## 4H-SiC (P63mc), Mg on Si's site next to S on C's site, 4H polytype, charge 0, on the Si site with 4 C at 1.88 to 1.89 Å and the C site with 4 Si at 1.89 Å, atom: S with 3 Si at 2.15 to 2.16 Å and 1 Mg at 2.34 Å, part of the defect
HSE06 ΔSCF on r2SCAN geometries results
remark: such values missed their lab check, which had only other elements
S 2p core-level shift with respect to S_C in the +2 charge state: -1.33 eV

## monolayer MoS₂ capped with amorphous Al₂O₃, S atom (bonded to 3 Mo at 2.39 Å; 3.1 Å from the defect's centre; 1.5 Å into the monolayer MoS2 from the interface) at an O dangling bond (backed by two Al) (charge -1; 1.1 Å into the amorphous Al2O3 from the interface) in a stack
PBEsol ΔSCF on HSE06+D3(BJ) geometries results
remark: atoms' shifts narrowly missed their lab check; one small model of the interface; includes a wider rearrangement of the stack
ΔEB(S 2p) relative to the same atom in the defect-free system: -0.29 eV
contribution of initial-state effects to the sulfur 2p XPS shift compared with the same atom without the defect: -0.27 eV
final-state term of ΔEB(S 2p) relative to the same atom in the defect-free model: -0.02 eV

## carbon (Fd3̄m, #227), interstitial C next to a substitutional S atom, charge +2, atom: S with 5 C at 1.67 to 1.76 Å, part of the defect
r2SCAN ΔSCF results
remark: such values missed their lab check, which had only other elements; one k-point can split like atoms by about 0.3 eV
S 2p core-level shift with respect to S_C in the +2 charge state: -0.94 eV
initial-state S 2p binding-energy shift with respect to the S_C defect with charge +2: -0.90 eV
S 2p XPS shift due to final-state effects (referenced to sulfur substituting for carbon in the +2 charge state): -0.04 eV